Formula  Symmetry  Case  Functional  Remark  Result  experiment
C₂₂H₁₂S₄  P1̄, #2  -  r²SCAN+rVV10  doubtful: the cell isn't fully relaxed  hole conductivity effective mass (directional harmonic mean) 3.795 m_e  -
Ga1 Sb5 Te9  P3m1, #156  -  r²SCAN+D3(BJ)  -  density of electronic states g(E) within roughly 0.4 eV on either side of the Fermi level 0.185 states/eV per atom  -
BaSrZr2O6  Pmm2  -  HSEsol  -  computed band-gap energy 4.73 eV  -
Pb1 S4 Sr3  P4/mmm, #123  lattice fixed to that of Sr₃CaS₄  r2SCAN  -  computed band-gap energy 1.69 eV  -
ordered CdS₀.₅Se₀.₅  P3m1, #156  shear strain of +3.38% between the [112̄0] and [11̄00] directions  PBEsol  -  hole conductivity effective mass (directional harmonic mean) 0.227 m_e; E_strained − E_unstrained 1.447 meV/atom; tangential stress 0.518 GPa  -
Li6 W1  Fm3̄m, #225  -  PBEsol  doubtful: a missing or small moment may come from starting with too little spin, or none  average volume per atom 18.2 Å³ per atom  -
Cl4 F1 K2 Mn1  P4/mmm, #123  -  SevenNet-0 (machine-learned potential)  -  elastic modulus C44 10.74 GPa; isotropic Poisson ratio (VRH) 0.287; longitudinal sound velocity vl (polycrystalline) 3.664 km s⁻¹; polycrystalline shear wave velocity 2.003 km s⁻¹; Debye temperature from elastic wave velocities 223.2 K  -
Gd₂O₃ (gadolinia)  P4̄m2, #115  -  PBEsol  -  mass density 7.561 g/cm^3; mean nearest-neighbour distance 2.286 Å; unit-cell edge length a 3.787 Å; lattice parameter c 5.550 Å; min. NN distance for Gd 2.242 Å  Gd2O3 (phase not stated): density 7.41 g/cm³ (theoretical (fully dense))